Calculated properties

Formula; Space group; System; Theory; Remark; Result
ordered Sc0.25Ga0.75N; #8; electron transport; HSE06 + SOC; -; "absolute Seebeck coefficient S(T = 300 K) at doping level N = 1e+18 cm⁻³ -306 uV/K; absolute Seebeck coefficient S(T = 300 K) at doping level N = 1e+19 cm⁻³ -130 uV/K; absolute Seebeck coefficient S(T = 300 K) at doping level N = 1e+20 cm⁻³ -34 uV/K"
BaSb2; P21/m; electrons; r2SCAN + SOC; The undoped crystal's own electrons and holes change the coefficient by 10 μV/K or more up to 10²⁰ per cm³ at 300 K, up to 10²⁰ at 600 K and up to 10²¹ at 900 K, and the second set's often at heavier doping and lower temperature too. Those values hang on the overlap, and on giving electrons and holes the same relaxation time. r2SCAN can close a real gap. HSE06 gives these bands no gap; "absolute Seebeck coefficient S(T = 300 K) at doping level N = 1e+18 cm⁻³ -24 uV/K; absolute Seebeck coefficient S(T = 300 K) at doping level N = 1e+19 cm⁻³ -28 uV/K; absolute Seebeck coefficient S(T = 300 K) at doping level N = 1e+20 cm⁻³ -53 uV/K; absolute Seebeck coefficient S(T = 300 K) at doping level N = 1e+21 cm⁻³ -45 uV/K"
Al2SnO(BO3)2; #155; electron transport; r2SCAN + SOC; -; "absolute Seebeck coefficient S(T = 300 K) at doping level N = 1e+18 cm⁻³ -688 uV/K; absolute Seebeck coefficient S(T = 300 K) at doping level N = 1e+19 cm⁻³ -490 uV/K; absolute Seebeck coefficient S(T = 300 K) at doping level N = 1e+20 cm⁻³ -294 uV/K; absolute Seebeck coefficient S(T = 300 K) at doping level N = 1e+21 cm⁻³ -119 uV/K"
strontium orthosilicate; #70; holes; r2SCAN + SOC; -; "absolute Seebeck coefficient S(T = 300 K) at doping level N = 1e+18 cm⁻³ 706 uV/K; absolute Seebeck coefficient S(T = 300 K) at doping level N = 1e+19 cm⁻³ 508 uV/K; absolute Seebeck coefficient S(T = 300 K) at doping level N = 1e+20 cm⁻³ 312 uV/K; absolute Seebeck coefficient S(T = 300 K) at doping level N = 1e+21 cm⁻³ 132 uV/K"
AgZnInSe3; Cm; holes; r2SCAN + SOC; The undoped crystal's own electrons and holes change the coefficient by 10 μV/K or more up to 10¹⁹ per cm³ at 600 K and up to 10¹⁹ at 900 K, and the second set's often at heavier doping and lower temperature too. Those values, of which some even have their sign reversed, hang on the gap, and on giving electrons and holes the same relaxation time. r2SCAN usually makes a gap too narrow. HSE06 gives these bands a gap of 0.93 eV; "absolute Seebeck coefficient S(T = 300 K) at doping level N = 1e+18 cm⁻³ 567 uV/K; absolute Seebeck coefficient S(T = 300 K) at doping level N = 1e+19 cm⁻³ 369 uV/K; absolute Seebeck coefficient S(T = 300 K) at doping level N = 1e+20 cm⁻³ 173 uV/K; absolute Seebeck coefficient S(T = 300 K) at doping level N = 1e+21 cm⁻³ 31 uV/K"
lithium ammonium monofluorophosphate; #14; holes; HSE06 + SOC; The holes are so heavy that they may hop rather than move in bands, which the calculation assumes; "absolute Seebeck coefficient S(T = 300 K) at doping level N = 1e+18 cm⁻³ 818 uV/K; absolute Seebeck coefficient S(T = 300 K) at doping level N = 1e+19 cm⁻³ 620 uV/K; absolute Seebeck coefficient S(T = 300 K) at doping level N = 1e+20 cm⁻³ 422 uV/K; absolute Seebeck coefficient S(T = 300 K) at doping level N = 1e+21 cm⁻³ 224 uV/K"
potassium sulfide; #225; electron transport; r2SCAN + SOC; -; "absolute Seebeck coefficient S(T = 300 K) at doping level N = 1e+18 cm⁻³ -368 uV/K; absolute Seebeck coefficient S(T = 300 K) at doping level N = 1e+19 cm⁻³ -181 uV/K; absolute Seebeck coefficient S(T = 300 K) at doping level N = 1e+20 cm⁻³ -53 uV/K"
GaSe2; #2; holes; r2SCAN + SOC; The undoped crystal's own electrons and holes change the coefficient by 10 μV/K or more up to 10¹⁸ per cm³ at 600 K and up to 10¹⁹ at 900 K, and the second set's often at heavier doping and lower temperature too. Those values, of which some even have their sign reversed, hang on the gap, and on giving electrons and holes the same relaxation time. r2SCAN usually makes a gap too narrow. HSE06 gives these bands a gap of 1.34 eV; "absolute Seebeck coefficient S(T = 300 K) at doping level N = 1e+18 cm⁻³ 674 uV/K; absolute Seebeck coefficient S(T = 300 K) at doping level N = 1e+19 cm⁻³ 476 uV/K; absolute Seebeck coefficient S(T = 300 K) at doping level N = 1e+20 cm⁻³ 280 uV/K; absolute Seebeck coefficient S(T = 300 K) at doping level N = 1e+21 cm⁻³ 99 uV/K"
ordered Mg0.125Zn0.875O; #8; holes; HSE06 + SOC; -; "absolute Seebeck coefficient S(T = 300 K) at doping level N = 1e+18 cm⁻³ 649 uV/K; absolute Seebeck coefficient S(T = 300 K) at doping level N = 1e+19 cm⁻³ 452 uV/K; absolute Seebeck coefficient S(T = 300 K) at doping level N = 1e+20 cm⁻³ 260 uV/K; absolute Seebeck coefficient S(T = 300 K) at doping level N = 1e+21 cm⁻³ 107 uV/K"
DyVO4; I41/amd; electrons; hybrid DFT (HSE06); -; "absolute Seebeck coefficient S(T = 300 K) at doping level N = 1e+18 cm⁻³ -507 uV/K; absolute Seebeck coefficient S(T = 300 K) at doping level N = 1e+19 cm⁻³ -311 uV/K; absolute Seebeck coefficient S(T = 300 K) at doping level N = 1e+20 cm⁻³ -134 uV/K; absolute Seebeck coefficient S(T = 300 K) at doping level N = 1e+21 cm⁻³ -35 uV/K"
calcium pyrovanadate; #2; electron transport; r2SCAN + SOC; The electrons are so heavy that they may hop rather than move in bands, which the calculation assumes; "absolute Seebeck coefficient S(T = 300 K) at doping level N = 1e+18 cm⁻³ -783 uV/K; absolute Seebeck coefficient S(T = 300 K) at doping level N = 1e+19 cm⁻³ -585 uV/K; absolute Seebeck coefficient S(T = 300 K) at doping level N = 1e+20 cm⁻³ -386 uV/K; absolute Seebeck coefficient S(T = 300 K) at doping level N = 1e+21 cm⁻³ -185 uV/K"
hafnium sulfate; #62; holes; r2SCAN + SOC; The holes are so heavy that they may hop rather than move in bands, which the calculation assumes; "absolute Seebeck coefficient S(T = 300 K) at doping level N = 1e+18 cm⁻³ 761 uV/K; absolute Seebeck coefficient S(T = 300 K) at doping level N = 1e+19 cm⁻³ 562 uV/K; absolute Seebeck coefficient S(T = 300 K) at doping level N = 1e+20 cm⁻³ 366 uV/K; absolute Seebeck coefficient S(T = 300 K) at doping level N = 1e+21 cm⁻³ 178 uV/K"
BiAlO3; #26; holes; r2SCAN + SOC; -; "absolute Seebeck coefficient S(T = 300 K) at doping level N = 1e+18 cm⁻³ 469 uV/K; absolute Seebeck coefficient S(T = 300 K) at doping level N = 1e+19 cm⁻³ 273 uV/K; absolute Seebeck coefficient S(T = 300 K) at doping level N = 1e+20 cm⁻³ 106 uV/K; absolute Seebeck coefficient S(T = 300 K) at doping level N = 1e+21 cm⁻³ 69 uV/K"
C2H5KN3O3PS2; P-1; holes; r2SCAN + SOC; The holes are so heavy that they may hop rather than move in bands, which the calculation assumes; "absolute Seebeck coefficient S(T = 300 K) at doping level N = 1e+18 cm⁻³ 709 uV/K; absolute Seebeck coefficient S(T = 300 K) at doping level N = 1e+19 cm⁻³ 511 uV/K; absolute Seebeck coefficient S(T = 300 K) at doping level N = 1e+20 cm⁻³ 312 uV/K; absolute Seebeck coefficient S(T = 300 K) at doping level N = 1e+21 cm⁻³ 111 uV/K"
calcium peroxide; #33; holes; r2SCAN + SOC; The holes are so heavy that they may hop rather than move in bands, which the calculation assumes; "absolute Seebeck coefficient S(T = 300 K) at doping level N = 1e+18 cm⁻³ 789 uV/K; absolute Seebeck coefficient S(T = 300 K) at doping level N = 1e+19 cm⁻³ 591 uV/K; absolute Seebeck coefficient S(T = 300 K) at doping level N = 1e+20 cm⁻³ 394 uV/K; absolute Seebeck coefficient S(T = 300 K) at doping level N = 1e+21 cm⁻³ 204 uV/K"
indium vanadate; #63; holes; r2SCAN + SOC; -; "absolute Seebeck coefficient S(T = 300 K) at doping level N = 1e+18 cm⁻³ 611 uV/K; absolute Seebeck coefficient S(T = 300 K) at doping level N = 1e+19 cm⁻³ 415 uV/K; absolute Seebeck coefficient S(T = 300 K) at doping level N = 1e+20 cm⁻³ 238 uV/K; absolute Seebeck coefficient S(T = 300 K) at doping level N = 1e+21 cm⁻³ 126 uV/K"
Ba4Nb2WO12; #160; electron transport; r2SCAN + SOC; -; "absolute Seebeck coefficient S(T = 300 K) at doping level N = 1e+18 cm⁻³ -546 uV/K; absolute Seebeck coefficient S(T = 300 K) at doping level N = 1e+19 cm⁻³ -349 uV/K; absolute Seebeck coefficient S(T = 300 K) at doping level N = 1e+20 cm⁻³ -165 uV/K; absolute Seebeck coefficient S(T = 300 K) at doping level N = 1e+21 cm⁻³ -83 uV/K"
NaBa3BiO6; #167; electron transport; HSE06 + SOC; -; "absolute Seebeck coefficient S(T = 300 K) at doping level N = 1e+18 cm⁻³ -416 uV/K; absolute Seebeck coefficient S(T = 300 K) at doping level N = 1e+19 cm⁻³ -225 uV/K; absolute Seebeck coefficient S(T = 300 K) at doping level N = 1e+20 cm⁻³ -76 uV/K; absolute Seebeck coefficient S(T = 300 K) at doping level N = 1e+21 cm⁻³ -16 uV/K"
zinc oxide; #186; holes; r2SCAN + SOC; The undoped crystal's own electrons and holes change the coefficient by 10 μV/K or more up to 10¹⁸ per cm³ at 900 K, and the second set's often at heavier doping and lower temperature too. Those values hang on the gap, and on giving electrons and holes the same relaxation time. r2SCAN usually makes a gap too narrow. HSE06 gives these bands a gap of 2.45 eV; "absolute Seebeck coefficient S(T = 300 K) at doping level N = 1e+18 cm⁻³ 639 uV/K; absolute Seebeck coefficient S(T = 300 K) at doping level N = 1e+19 cm⁻³ 443 uV/K; absolute Seebeck coefficient S(T = 300 K) at doping level N = 1e+20 cm⁻³ 256 uV/K; absolute Seebeck coefficient S(T = 300 K) at doping level N = 1e+21 cm⁻³ 102 uV/K"
AgAl5Se8; P-42m; holes; r2SCAN + SOC; -; "absolute Seebeck coefficient S(T = 300 K) at doping level N = 1e+18 cm⁻³ 632 uV/K; absolute Seebeck coefficient S(T = 300 K) at doping level N = 1e+19 cm⁻³ 434 uV/K; absolute Seebeck coefficient S(T = 300 K) at doping level N = 1e+20 cm⁻³ 235 uV/K; absolute Seebeck coefficient S(T = 300 K) at doping level N = 1e+21 cm⁻³ 58 uV/K"
Ag2BeSiS4; #82; holes; r2SCAN + SOC; -; "absolute Seebeck coefficient S(T = 300 K) at doping level N = 1e+18 cm⁻³ 650 uV/K; absolute Seebeck coefficient S(T = 300 K) at doping level N = 1e+19 cm⁻³ 453 uV/K; absolute Seebeck coefficient S(T = 300 K) at doping level N = 1e+20 cm⁻³ 265 uV/K; absolute Seebeck coefficient S(T = 300 K) at doping level N = 1e+21 cm⁻³ 124 uV/K"
Sr2BiSbO6; #12; electron transport; HSE06 + SOC; -; "absolute Seebeck coefficient S(T = 300 K) at doping level N = 1e+18 cm⁻³ -424 uV/K; absolute Seebeck coefficient S(T = 300 K) at doping level N = 1e+19 cm⁻³ -237 uV/K; absolute Seebeck coefficient S(T = 300 K) at doping level N = 1e+20 cm⁻³ -101 uV/K; absolute Seebeck coefficient S(T = 300 K) at doping level N = 1e+21 cm⁻³ -48 uV/K"
MgTiN2; #166; holes; HSE06 + SOC; -; "absolute Seebeck coefficient S(T = 300 K) at doping level N = 1e+18 cm⁻³ 488 uV/K; absolute Seebeck coefficient S(T = 300 K) at doping level N = 1e+19 cm⁻³ 295 uV/K; absolute Seebeck coefficient S(T = 300 K) at doping level N = 1e+20 cm⁻³ 127 uV/K; absolute Seebeck coefficient S(T = 300 K) at doping level N = 1e+21 cm⁻³ 51 uV/K"
Ag2CdGeTe2Se2; #5; holes; HSE06 + SOC; -; "absolute Seebeck coefficient S(T = 300 K) at doping level N = 1e+18 cm⁻³ 423 uV/K; absolute Seebeck coefficient S(T = 300 K) at doping level N = 1e+19 cm⁻³ 241 uV/K; absolute Seebeck coefficient S(T = 300 K) at doping level N = 1e+20 cm⁻³ 115 uV/K; absolute Seebeck coefficient S(T = 300 K) at doping level N = 1e+21 cm⁻³ 54 uV/K"